Computed values

| crystal | symmetry | case | experiment | theory | remark | result |
|---|---|---|---|---|---|---|
| 4H-SiC | P63mc, no. 186 | F_i defect | - | DD-RSH-CAM | - | minimum F–C interatomic distance in charge state +1 1.46 Å; minimum F–Si interatomic distance in charge state -1 1.86 Å |
| SiO2(101) (α-cristobalite) terminated by 2.4 OH and 2.4 trimethylsilyloxy groups per nm² | - | band of the rock of CH3 bonded to Si (mixed with the bend of OH bonded to Si; antisymmetric Si-C stretch of CH3 bonded to Si; the highest in wavenumber of 3 such; 14 modes per cell), 1.6 nm² cell | - | r2SCAN+rVV10 | such values missed their lab check in r2SCAN+rVV10; one of several forms of this termination | ω_harm (intensity-weighted mean) 859 cm⁻¹; harmonic wavenumber after deuteration (H → D) 752 cm⁻¹ |
| CH2NH2(ads) → CH2NH(ads) + H(ads) on HfN(100) with mixed Hf/N termination | - | - | - | RPBE//rev-vdW-DF2 | not checked against measurements; the program warned about an electronic state | ΔE of reaction with adsorbates at infinite separation -0.21 eV |
| gas-phase dissociative ionization e⁻ + BMe(NH2)2 → B(NH2)2⁺ + CH3 + 2 e⁻ | - | - | - | ωB97M-V//ωB97X-D3(BJ) | not checked against measurements | thermodynamic threshold (T = 0 K) 10.20 eV |
| hydroxylated monoclinic HfO2(001), with 7.6 bridging OH per nm² | - | reaction O-H* + InMe3 → O-InMe2* + CH4 (first ligand exchange), 1.06 nm² cell | - | r2SCAN+rVV10 | - | saddle-point distance R(H···C) of the bond formed in the reaction 1.47 Å; saddle-point distance R(In···O) of the bond formed in the reaction 2.23 Å; TS bond length of the scissile O-H bond 1.19 Å; TS bond length of the scissile In-C bond 2.40 Å; transition-state ν_imag (lower bound) 961 cm⁻¹ |
| amorphous ternary oxide containing gallium and zinc in a mole ratio of 5 to 1 | - | O atom (bonded to 2 Ga and 1 Zn; 2.70 Å from the defect) at interstitial H (charge -1; as H on metal; nearest metals Ga at 1.6 Å, Ga at 2.5 Å, Ga at 2.8 Å, Ga at 3.0 Å and Ga at 3.3 Å) | - | r2SCAN | such values missed their lab check; a learned potential made the glass; usually not the lowest form at this charge | ¹⁷O QCC (C_Q) 6.37 MHz; asymmetry ηQ of the quadrupole coupling tensor 0.52 |
| rhombohedral ZnInGaO4 | R3m, no. 160 | Be_Ga defect, with the pure elements as reservoirs | - | rev-vdW-DF2 with HSE06 band edges | not checked against measurements | formation energy (EF = Eg/2) 0.45 eV; preferred defect charge q with the electron chemical potential at mid-gap -1 e |
| cubic Y2O3 | - | Na_Y defect, on the 8a site with 6 O neighbours at a mean 2.28 Å, with the pure elements as reservoirs | - | r2SCAN with HSE06 band edges | not checked against measurements | formation energy (EF = Eg/2) 6.46 eV; preferred defect charge q with the electron chemical potential at mid-gap -2 e |
| bare molybdenum(110) | - | reaction Mo(cht)(CO)3 → Mo(cht)(CO)2* + CO* (Mo(cht)(CO)3 = tricarbonyl(cycloheptatriene)molybdenum) at a full inhibitor layer of acetylacetone (enol) (bound by Hacac → C5H7O2* + ½ H2; 3.3 per nm²), less one molecule per cell,, 1.54 nm² cell, gas at 10 Pa | - | transition-state theory on r2SCAN+rVV10 | not checked against measurements; a higher saddle may lie on the way; a spectator ligand has slipped on or left its metal; no saddle was found; the product can fall back, so it assumes a further step that takes 1 s; the products lie above the transition state; with estimated vibrations | log10(net TOF / s⁻¹) at 150 °C, without competing reactions -4.9; log10(net TOF / s⁻¹) at 250 °C, without competing reactions -4.5; log10(net TOF / s⁻¹) at 350 °C, without competing reactions -6.3 |
| Mn at the coincidence-site interface formed by Ru(0001) and 3C-SiC(111) with Si termination | - | substituting for Ru 1.2 Å from the interface plane, one solute atom per 0.76 nm², matched at 4:3 surface cells, rotated by 30°, SiC strained by 1.4% and 1.4% | - | r2SCAN | not checked against measurements; an idealized interface, with no sites tried inside the SiC | segregation energy from substitutional solution in bulk ruthenium (negative when the solute is bound) -0.16 eV |
| heavily magnesium-doped ZnO (P63mc, 6.25% of the zinc replaced, 2.6×10²¹ dopant atoms/cm³) | - | periodic array of neutral dopants, at the undoped r2SCAN lattice, no spin-orbit coupling | - | LAK on r2SCAN geometries | not checked against measurements | number of free carriers each dopant contributes to the host bands 0.00 |
| SiF3I(ads) → SiF3(ads) + I(ads) on Si-terminated CoSi2(111) | - | - | - | optB88-vdW//rev-vdW-DF2 | not checked against measurements | ΔE of reaction with adsorbates at infinite separation -1.23 eV |
| interstitial O in amorphous In-Ga oxide (In:Ga = 2:1) | - | at a site where it rests at charge 0 as a peroxide ion, with O bonded to In at 2.10 Å, In at 2.12 Å, and O bonded to In at 2.27 Å, In at 2.33 Å | - | HSE06 | a learned potential made the glass; not checked against measurements, and a related check on crystals missed; one site in one model | charge-state transition level (0/2-) referenced to the VBM 1.76 eV |
| gaseous Zn(OSiH3) | - | name: (siloxo)zinc | - | ωB97M-V without VV10//ωB97X-D3(BJ) | - | μ 2.66 D |
| amorphous ternary oxide containing indium and gallium in a mole ratio of 3 to 1 | - | hydroxyl's O at interstitial H (charge +1) | - | r2SCAN ΔSCF | a learned potential made the glass; without the cell's charged background, about 0.2 eV higher per unit of positive charge; some sites aren't minima in HSE06; some sites include a lasting rearrangement of the glass | average O 1s binding energy shift of 16 sites with respect to the O average in the defect-free film 1.58 eV; minimum ΔEB(O 1s) over 16 sites, referenced to the mean for O in the defect-free film 1.02 eV; XPS binding-energy shift of O 1s from the oxygen average in the defect-free film (highest value among 16 sites) 2.20 eV; ΔEB(O 1s) averaged over the 4 sites with a first coordination shell of 2 In and 1 Ga, measured from the mean O value in the film without defects 1.62 eV; average O 1s chemical shift for oxygen bonded to 3 In (9 sites, relative to the mean oxygen binding energy in the defect-free film) 1.51 eV |
| gaseous SnHF2 | - | name: difluorohydridotin | - | PBE0-D3(BJ)//ωB97X-D3(BJ) | not checked against measurements | ionisation energy (vertical) 10.01 eV; adiabatic IP 8.96 eV; vertical electron affinity 2.37 eV; AEA 2.92 eV; VDE (anion) 3.25 eV |
| 2H-WSe2 | - | Li_i defect | - | r2SCAN+rVV10 with HSE06 band edges | a lower state may be missing | highest stable charge state 1 e; minimum stable charge q_min 0.00 e |
| hexagonal ZnO | P63mc, no. 186 | Hg substituting for Zn at a prismatic stacking fault (PSF) on (11-20), with a shift of 1/2[1-101], charge 0 | - | PBEsol on r2SCAN geometries | not checked against measurements | ΔE_seg (site adjacent to the fault plane, nearest position, negative = segregation favored) -0.318 eV |
| gas-phase reaction [Zn(NEt2)2]2 → 2 Zn(NEt2)2 | - | - | - | a collision-limit estimate on ωB97M-V//PBE0-D3(BJ) | not checked against measurements | log10 of an upper bound on the high-pressure rate constant in s⁻¹ at 200 °C 4.7; log10 of an upper bound on the high-pressure rate constant in s⁻¹ at 300 °C 7.4; log10 of an upper bound on the high-pressure rate constant in s⁻¹ at 400 °C 9.2 |
| SiMe3(NHSiMe3) adsorbed on Ge(100)-(2×1), with one H on each dimer atom | - | coverage 0.78 per nm², intact | - | HSE06-D3//r2SCAN+rVV10 | not checked against measurements | Ead (negative values indicate attraction to the surface) -0.70 eV |
| RhF3 adsorbed on Si-terminated MnP-type RhSi(011) (axes b < a < c) | - | - | - | optB88-vdW//rev-vdW-DF2 | the same calculation in rev-vdW-DF2 missed its lab check on binding energies | harmonic-oscillator adsorption free energy at 10 Pa, 200 °C -3.80 eV; harmonic-oscillator adsorption free energy at 10 Pa, 300 °C -3.52 eV; harmonic-oscillator adsorption free energy at 10 Pa, 400 °C -3.24 eV |
| m-ZrO2 | - | Cr_Zr defect, net spin 1 μB at charge +1 and 2 μB at charge 0 | - | HSE06 | such energies were too low in their lab check | vertical emission energy for recombination of a conduction band electron with the defect in charge state +1 3.08 eV |
| hexagonal Co | P63/mmc, no. 194 | neutral V_Co defect, ferromagnetic | Co (fcc, Fm-3m): vacancy formation energy = 1.25 eV (polycrystal, 833 to 1333 K, inferred from quenched-in internal friction, attribution to single vacancies uncertain, quenching) | RPBE | not checked against measurements | formation energy 1.8 eV |
| α-AlF3(01-12) at its sixfold site | - | ligand transfer F* + Zn(CH3)2 → CH3* + ZnF(CH3), which hands CH3 to a top Al atom (originally bonded to 6 F), 1.92 nm² cell | - | r2SCAN+rVV10 | this method missed its lab check on barriers; a higher saddle may lie on the way; a lower path may exist; the barrier may be largely the molecule's release from another site; the saddle may be that of another motion | intrinsic activation energy (relative to the adsorbed reactant) 2.17 eV; energy of the transition state relative to the isolated reactants 1.00 eV; activation energy of the reverse reaction, measured from the adsorbed products 0.66 eV; highest overall barrier between any state and a later state, with the desorption step counted 2.17 eV |